When Ti-substituted Pca2₁ HfO2, 6.25% of cation sites ((001) thin film, in-plane biaxial strain -3%, one Hf30Ti2O64 quasirandom supercell, homogeneous ferroelectric switching along the polar/spacer layer-exchange path) is calculated with r²SCAN (remark: not checked against measurements), the energy barrier for polarization reversal is 94.6 meV per formula unit, the energy of the switched state referenced to the as-built state, dopants staying on the same sites is 0.0 meV per formula unit and the c-axis spontaneous polarization, half the polarization change on switching is 63.2 μC/cm².